First-principles data

Formula; Symmetry; System; Theory; Result
Pd2CoCuIn8; I4/mmm; -; HSE06; "density of electronic states g(E) within roughly 0.4 eV on either side of the Fermi level 0.351 states/eV per atom; maximum zone-centre phonon frequency ω_max of the modelled cell 199.0 cm^-1"
orthorhombic palladium sesquioxide; Cmmm; neutral interstitial C (C_i), supercell size: 30 atoms; PBEsol; density of electronic states g(E) within roughly 0.4 eV on either side of the Fermi level 0.425 states/eV per atom
Mg2AuAl; Fmmm; -; r2SCAN; "density of electronic states g(E) within roughly 0.4 eV on either side of the Fermi level 0.315 states/eV per atom; ΔH_mix relative to Mg3Al (I4/mmm) and Au3Al (I4/mmm) -251.4 meV atom⁻¹"
Sr2Mo12PS15; R3; -; AM05; density of electronic states g(E) within roughly 0.4 eV on either side of the Fermi level 0.513 states/eV per atom
monoclinic Zr2Ti3NbN6; Pm; neutral antisite Zr on the Ti sublattice (Zr_Ti) (site 2 of 3), supercell size: 24 atoms; HSE06; density of electronic states g(E) within roughly 0.4 eV on either side of the Fermi level 0.302 states/eV per atom
trigonal Co2AlSi2; P-3m1; Sb at the Si position (Sb_Si), on 1 of 18 sublattice sites; LDA; density of electronic states g(E) within roughly 0.4 eV on either side of the Fermi level 0.313 states/eV per atom
HfNiAl5; P4/mmm; -; HISS; density of electronic states g(E) within roughly 0.4 eV on either side of the Fermi level 0.279 states/eV per atom
trigonal Ga3Al3N5As; P3m1; neutral interstitial F (F_i), supercell size: 48 atoms; rev-vdW-DF2; density of electronic states g(E) within roughly 0.4 eV on either side of the Fermi level 0.076 states/eV per atom